{"compound": "bilayer of a-HfO₂ on top of a-In₂O₃", "system": "added F atom (bonded to 2 In at 2.34 to 2.37 Å with an angle of 115°; 6.6 Å into the amorphous In2O3 from the interface) at an O vacancy with added 2 F (charge 0; 5.5 Å into the amorphous In2O3 from the interface) in a stack", "method": "PBEsol ΔSCF on HSE06 geometries", "remark": "atoms' shifts narrowly missed their lab check; one small model of the interface; includes a wider rearrangement of the stack", "XPS binding energy of F 1s from the valence-band edge of amorphous In₂O₃, with single-line calibration to experiment [eV]": 682.89}
{"compound": "Si(100)-(2×1) with two Cl atoms per dimer, one at each end", "system": "F atom (in F5Ta; bonded to Ta, and to Si of the surface) of reacted TaF5 (turned into ClF5Ta (with Cl from the slab, on Si)), areal coverage of 0.85 per square nanometer", "method": "PBEsol ΔSCF on r2SCAN+rVV10 geometries", "remark": "its lab check passed, but had no case like this; other products may be lower", "F 1s core-level binding energy (CLBE, from the surface's pre-adsorption vacuum level, aligned to one measured peak) [eV]": 692.00}
{"compound": "adsorbate-free Pt(111)", "system": "F atom (bonded to Pt of the surface; one of 2 alike) of reacted NF3 (split into FN (on Pt) and 2 × F (on Pt)), areal coverage of 0.94 per square nanometer", "method": "r2SCAN ΔSCF on r2SCAN+rVV10 geometries", "remark": "its lab check passed, but had no case like this; other products may be lower", "F 1s binding energy (referenced to the Fermi level, calibrated to one measured line) [eV]": 681.33}
{"compound": "clean (100)-oriented TiN surface", "system": "F atom (in F5W; bonded to W) of the adsorbed product of the step WF6 → WF5* + F*, areal coverage of 0.86 per square nanometer", "method": "RPBE ΔSCF on r2SCAN+rVV10 geometries", "remark": "its lab check passed, but had no case like this; the program warned about the relaxation's electronic state; the product may have lower forms", "F 1s binding energy (referenced to the Fermi level, calibrated to one measured line) [eV]": 684.16}
{"compound": "clean Ge(100)-p(2×2) with buckled dimers", "system": "F atom (bonded to W, and to Ge of the surface) of intact adsorbed WF6, areal coverage of 0.78 per square nanometer", "method": "HSE06 ΔSCF on r2SCAN+rVV10 geometries", "remark": "its lab check passed, but had no case like this; partly dissociated, with a bond stretched by over 18%", "F 1s core-level binding energy (CLBE, from the surface's pre-adsorption vacuum level, aligned to one measured peak) [eV]": 689.32}
{"compound": "pristine (1̄11) facet of m-ZrO₂", "system": "F atom (bonded to C; F-C 1.36 Å) of intact adsorbed hexafluorobutadiene, areal coverage of 0.75 per square nanometer", "method": "r2SCAN ΔSCF on r2SCAN+rVV10 geometries", "remark": "its lab check passed, but had no case like this; at best metastable, as a reacted form is lower", "F 1s core-level binding energy (CLBE, from the surface's pre-adsorption vacuum level, aligned to one measured peak) [eV]": 691.77}
{"compound": "fluorinated monoclinic HfO₂(001) surface with 7.6 bridging F atoms per nm²", "system": "F atom (in F3Si; bonded to Si, and to Hf of the surface) of reacted SiF4 (split into F3Si (on Hf and O) and F (on Hf)), areal coverage of 0.95 per square nanometer", "method": "r2SCAN ΔSCF on r2SCAN+rVV10 geometries", "remark": "its lab check passed, but had no case like this; one of several forms of this termination; the surface is metastable, as it has a lower form; other products may be lower", "F 1s core-level binding energy (CLBE, from the surface's pre-adsorption vacuum level, aligned to one measured peak) [eV]": 693.76}
{"compound": "hydroxylated hexagonal La2O3(0001), with 10.0 OH per nm²", "system": "F atom (bonded to 3 La of the surface) of reacted F2 (split into 2 × F (on La)), coverage 0.83 per nm²", "method": "r2SCAN ΔSCF on r2SCAN+rVV10 geometries", "remark": "its lab check passed, but had no case like this; one of several forms of this termination; the surface is metastable, as it has a lower form; other products may be lower; a little less sure, as it converged slowly", "F 1s core-level binding energy (CLBE, from the surface's pre-adsorption vacuum level, aligned to one measured peak) [eV]": 687.49}
{"compound": "AlN(0001) surface with three F atoms per four surface Al atoms", "system": "surface F atom (bonded to H and Al; level with the adsorbate-free surface's top heavy atom) beside intact adsorbed HF, areal coverage of 1.00 per square nanometer", "method": "PBEsol ΔSCF on r2SCAN+rVV10 geometries", "remark": "its lab check passed, but had no case like this; the slab has an unscreened polarization field; partly dissociated, with a bond stretched by over 18%; the slab's own field lowers the top's lines by roughly 0.55 eV against the substrate's; a bond of the surface opens", "F 1s core-level binding energy (CLBE, from the surface's pre-adsorption vacuum level, aligned to one measured peak) [eV]": 693.03}
{"compound": "α-quartz SiO₂(0001) with a geminal silanol surface concentration of 9.7 × 10¹⁴ cm⁻²", "system": "F atom (bonded to Ti; accepting an H bond from O; one of 4 alike) of intact adsorbed TiF4, areal coverage of 0.70 per square nanometer", "method": "PBEsol ΔSCF on r2SCAN+rVV10 geometries", "remark": "its lab check passed, but had no case like this", "F 1s core-level binding energy (CLBE, from the surface's pre-adsorption vacuum level, aligned to one measured peak) [eV]": 690.22}
{"compound": "Si₀.₅Ge₀.₅(100)(2×1) surface with one chlorine atom bonded to each end of every dimer", "system": "F atom (bonded to Si of the surface; F-surface Si 1.63 Å) of reacted F2 (split into 2 × F (on Si)), areal coverage of 0.82 per square nanometer", "method": "PBEsol ΔSCF on r2SCAN+rVV10 geometries", "remark": "one random arrangement of the alloy; other products may be lower", "F 1s core-level binding energy (CLBE, from the surface's pre-adsorption vacuum level, aligned to one measured peak) [eV]": 691.39}
{"compound": "hydroxylated (0001) surface of α-Al₂O₃ with a bridging OH density of 15.3 nm⁻²", "system": "F atom (in F4W; bonded to W; one of 4 alike) of the adsorbed product of the step O-H* + O-WF5* → (O)2WF4* + HF (earlier: WF6 binds at O-H and loses F as HF), areal coverage of 0.73 per square nanometer", "method": "r2SCAN ΔSCF on r2SCAN+rVV10 geometries", "remark": "its lab check passed, but had no case like this; the product may have lower forms", "F 1s core-level binding energy (CLBE, from the surface's pre-adsorption vacuum level, aligned to one measured peak) [eV]": 688.84}